Computed values

At the r2SCAN level, SiGe:V (F-43m, N_V = 7.3×10²⁰ cm⁻³, 3.12% of Si sites) (ordered alloy, neutral dopants in a periodic supercell, undoped r2SCAN lattice parameters, -43m site symmetry) (remark: not checked against measurements) shows a mean V nearest-neighbour bond length of 2.460 Å, a magnitude of the V off-centring from the lattice site of 0.00 Å, a supercell magnetic moment per dopant atom of 2.2 μB and a ⟨d_NN⟩ of the replaced atom in the pure host of 2.402 Å.